Calculated properties

| formula | symmetry | system | measured | functional | calculated VBM–CBM gap [eV] |
|---|---|---|---|---|---|
| titanium(IV) oxide | P3_121 | - | TiO2 (phase not stated): band gap = 3.05 eV (above 800 K) | DFT-HSE06 | 4.88 |
| ordered Ba0.5Sr0.5HfO3 | Fm-3m | -1% biaxial strain in the (111) plane | - | DFT-PBEsol | 3.47 |
| VInO2S2 | Cmmm | - | - | DFT-PBE | 0.00 |
| Ba3Ti2SnO9 | Cmmm | +2% biaxial strain in the (001) plane, other dimensions held | - | DFT-PBE | 2.10 |